Q: What does HSE06 give for Tl3PrS3 (space group P21/m) (remark: 4f levels left out)?
A: The calculated least direct gap is 2.21 eV and the calculated band gap with spin-orbit coupling is 1.97 eV.

Task: estimate the HSE06 result for Ag2CuTaTe4 (space group P-42m).
Answer: calculated least direct gap 2.23 eV

Task: estimate the HSE06 result for CaMgGeO4 (space group Pnma).
Answer: calculated least direct gap 5.53 eV and calculated band gap with spin-orbit coupling 5.53 eV

Q: What does HSE06 give for Bi3W2SbO12 (space group P1)?
A: The calculated least direct gap is 3.06 eV.

Task: estimate the HSE06 result for TlSnI3 (space group Cmcm).
Answer: calculated least direct gap 2.33 eV, calculated band gap with spin-orbit coupling 1.91 eV, density 5.60 g/cm³ and energy above competing phases 3 meV/atom

Task: estimate the HSE06 result for CsAs3O8 (space group P-3).
Answer: calculated least direct gap 4.88 eV, calculated band gap with spin-orbit coupling 4.71 eV, density 4.17 g/cm³ and energy above competing phases 24 meV/atom

Task: estimate the HSE06 result for NaSrAs (space group P-62m).
Answer: calculated least direct gap 1.61 eV

Q: What does HSE06 give for ZnAl2Te4 (space group I-4)?
A: The calculated least direct gap is 2.53 eV.

Q: What does HSE06 give for Ba2LaWO6 (space group P4/mnc)?
A: The calculated least direct gap is 0.76 eV.

Task: estimate the HSE06 result for BaSbSe2F (space group P-1).
Answer: calculated least direct gap 2.11 eV

Task: estimate the HSE06 result for SrLaInO4 (space group Pca21).
Answer: calculated least direct gap 4.34 eV, calculated band gap with spin-orbit coupling 4.34 eV, density 6.18 g/cm³ and energy above competing phases 35 meV/atom

Q: What does r2SCAN+rVV10 give for Ag2GeTeS2 (space group Imm2)?
A: The calculated least direct gap is 0.40 eV.

Task: estimate the HSE06 result for wurtsalt ZnZrN2 (space group P3m1).
Answer: calculated least direct gap 3.94 eV

Q: What does HSE06 give for Nd2InNbO7 (space group Imma) (remark: 4f levels left out)?
A: The calculated least direct gap is 4.40 eV and the calculated band gap with spin-orbit coupling is 4.29 eV.

Q: What does HSE06 give for Tl2HfSeS2 (space group P21/m)?
A: The calculated least direct gap is 1.44 eV.

Task: estimate the HSE06 result for ScGa(BO3)2 (space group R-3).
Answer: calculated least direct gap 6.68 eV, density 4.16 g/cm³ and energy above competing phases 3 meV/atom

Task: estimate the HSE06 result for Sr2GaTaO6 (space group P4/mcc).
Answer: calculated least direct gap 4.76 eV

Task: estimate the HSE06 result for orthorhombic BeSiN2 (space group Pna21).
Answer: calculated least direct gap 6.66 eV

Task: estimate the HSE06 result for AgCd2AlS4 (space group Pmn21).
Answer: calculated least direct gap 2.63 eV, density 4.32 g/cm³ and energy above competing phases -3 meV/atom

Q: What does HSE06 give for ZnBeO2 (space group I-42d)?
A: The calculated least direct gap is 4.60 eV.

Task: estimate the r2SCANh result for Bi2CuFeO6 (space group R3).
Answer: calculated least direct gap 1.56 eV, density 8.78 g/cm³ and energy above competing phases 60 meV/atom

Q: What does HSE06 give for Y3ScO6 (space group R-3)?
A: The calculated least direct gap is 6.22 eV and the calculated band gap with spin-orbit coupling is 6.20 eV.

Q: What does HSE06 give for La2(CN2)3 (space group C2/m)?
A: The calculated least direct gap is 3.83 eV.

Task: estimate the HSE06 result for Mg2AlSbN4 (space group Pmn21).
Answer: calculated least direct gap 3.10 eV